Computed values

formula; space group; system; functional; remark; result
B8 baria; -; Ba interstitial, optimal growth conditions for forming the defect; r²SCAN with HSE06 band edges; further charges may be stable; formation energy with Fermi level at valence band top (charge +2) -1.39 eV
monoclinic dibismuth tritelluride (Bi₂Te₃); C2/m; hole transport; r²SCAN + spin-orbit coupling; The undoped crystal's own electrons and holes change the coefficient by 10 μV/K or more up to 10¹⁹ per cm³ at 300 K, up to 10²⁰ at 600 K and up to 10²⁰ at 900 K, and the second set's often at heavier doping and lower temperature too. Those values, of which some even have their sign reversed, hang on the gap, and on giving electrons and holes the same relaxation time. r2SCAN usually makes a gap too narrow. HSE06 gives these bands a gap of 0.13 eV; Seebeck coefficient at 900 K (doping 1e+19 per cm³) -9 μV/K
trigonal HfZr₂Se₆; P3̄m1; hole transport; HSE06 + spin-orbit coupling; -; "highest power factor over relaxation time (300 K) 7.5 ×10¹⁰ W/(m K² s); highest power factor over relaxation time (600 K) 22 ×10¹⁰ W/(m K² s); highest power factor over relaxation time (900 K) 37 ×10¹⁰ W/(m K² s)"
orthorhombic CrNi₅Pt₂; Pbam; -; r2SCAN; -; site moments (Pt) 0.23 μB
tetragonal TcAuAl₂; P4/mmm; 197Au nuclear gamma resonance (NGR) spectrum; r2SCAN; -; "quadrupole splitting (Au) 3.61 mm/s; field gradient Vzz (Au) 34.0 ×10²¹ V/m²; field gradient's asymmetry (Au) 0.00"
MoRu on amorphous SiO2; -; -; r2SCAN; a learned potential made the glass; unrelaxed work of separation 1.322 J/m²
monoclinic YIrGa₃; P2₁/m; -; r2SCAN; -; "field gradient Vzz (Ir) 14.8 ×10²¹ V/m²; field gradient's asymmetry (Ir) 0.85; quadrupole coupling size (Ir) 292 MHz; highest NQR line (Ir) 162 MHz"
orthorhombic SrMg₂MnN₄; Pmn2₁; -; r²SCAN + spin-orbit coupling; -; orbital moments (spins along c, Mn) -0.010 μB
tetragonal BiU₂O₂; I4/mmm; -; r2SCAN; -; volume 20.4 Å³ per atom
trigonal BaGeTeO₆; P312; substitutional La on the Ba site, optimal growth conditions for forming the defect; r²SCAN with HSE06 band edges; -; "formation energy with Fermi level at valence band top (charge +1) -2.60 eV; formation energy with Fermi level at valence band top (charge -1) 6.21 eV"
monoclinic SrAg₂IrCl₈; P2/m; -; HSE06; -; "sizes of the largest moments within atomic spheres (Ir) 0.36 μB; sizes of the largest moments within atomic spheres (Cl) 0.11 μB"
orthorhombic Ba₃Au₂Zn₃; Cmcm; 197Au nuclear gamma resonance (NGR) spectrum; r2SCAN; -; "quadrupole splitting (Au) 2.85 mm/s; field gradient Vzz (Au) 26.9 ×10²¹ V/m²; field gradient's asymmetry (Au) 0.03"
monoclinic Sr₂MnHfO₆; C2/m; -; r²SCAN+U; -; widest phonon gap 111 cm-1
LaB3O6; C2/c; interstitial B; HSE06; further charges may be stable; "transition level above valence band (-2/-3) 6.30 eV; transition level below conduction band (-2/-3) 1.10 eV"
tetragonal BiCrIrO₆; P4₂nm; 193Ir nuclear gamma resonance (NGR) spectrum; r2SCAN; -; "quadrupole splitting (Ir) -3.68 mm/s; field gradient Vzz (Ir) -21.0 ×10²¹ V/m²; field gradient's asymmetry (Ir) 0.93"
tetragonal tantalum oxide nitride (TaON); I4₁md; -; r2SCAN; -; "rms displacement along one axis at 0 K (Ta) 0.027 Å; rms displacement along one axis at 0 K (O) 0.058 Å; rms displacement along one axis at 0 K (N) 0.053 Å"
Nb2CoNi3; P63/mmc; -; r²SCAN + spin-orbit coupling; -; "magnetic anisotropy constant 0.75 MJ/m³; magnetic anisotropy energy 0.36 meV per magnetic atom; magnetic anisotropy field 4.2 T; magnetic hardness parameter 2.14; bound on the energy product 41 kJ/m³"
triclinic Rh₇PtGa₄; P1̄; -; r2SCAN; -; "field gradient Vzz (Pt) -4.81 ×10²¹ V/m²; field gradient's asymmetry (Pt) 0.61"
orthorhombic KAuPuS₃; Cmcm; -; r²SCAN+rVV10; -; "field gradient Vzz (Au) -25.9 ×10²¹ V/m²; field gradient's asymmetry (Au) 0.31"
orthorhombic TiRuIrPt; Pmmm; 193Ir nuclear gamma resonance (NGR) spectrum; r2SCAN; -; "quadrupole splitting (Ir) -0.71 mm/s; field gradient Vzz (Ir) -4.44 ×10²¹ V/m²; field gradient's asymmetry (Ir) 0.45"
monoclinic tungstia (WO₃); P2₁/c; substitutional Ta on the W site, optimal growth conditions for forming the defect; r²SCAN with HSE06 band edges; -; formation energy with Fermi level in mid gap 1.12 eV
1L-In2Se3-tet/1L-PbBi₂Te₄; -; -; r²SCAN+rVV10 with HSE06 band edges; this method failed a lab check: barrier for holes; hole barrier from the lower sheet into the upper -0.026 eV
CaIn12Sn6; R-3; -; r2SCAN; -; energy above hull 89 meV/atom
monoclinic C₂₁H₁₄NOP; P2₁; -; r²SCAN+rVV10 shifted to the HSE06 gap; -; Abbe number 7.4
hexagonal neodymium heptatantalate (NdTa₇O₁₉); P6̄c2; for T = 300 K; r2SCAN; -; four phonon percent of heat carrying phonons scattering 25
ZrSi₂(010)/SiGe(110) stack; -; -; r²SCAN+rVV10; -; interface dipole -0.35 eV
tetragonal Co₃RuAl₄; P4/mmm; -; r2SCAN; -; Curie Weiss temperature -306 K
orthorhombic ordered Mg₀.₇₅Zn₀.₂₅O; Cmmm; interstitial H, optimal growth conditions for forming the defect; r²SCAN with HSE06 band edges; -; formation energy with Fermi level in mid gap 1.74 eV
Nb₂Se(001)/Bi₁₂SiO₂₀(110) Schottky contact; -; -; r²SCAN+rVV10 with HSE06 band edges; this method failed a lab check: a barrier's change between two metals on one substrate; electron barrier -0.04 eV
rhombohedral CaCr₄O₈; R3̄m; -; r2SCAN; -; "Curie temperature 195 K; mean field temperature 343 K; Curie Weiss temperature 316 K; magnon bandwidth 108 meV; spin wave stiffness 54 meV Å²; exchange stiffness 1.4 pJ/m"
monoclinic Na₃BiNp₂Se₆; C2/m; -; r²SCAN+rVV10; -; "mean Bader basin volume (Na) 9.7 Å³; mean Bader basin volume (Bi) 23.4 Å³; mean Bader basin volume (Np) 22.1 Å³; mean Bader basin volume (Se) 37.2 Å³"
tetragonal Zr₂FeIr; P4/mmm; -; r²SCAN + spin-orbit coupling; -; "magnetic anisotropy constant 0.19 MJ/m³; magnetic anisotropy energy 0.082 meV per magnetic atom"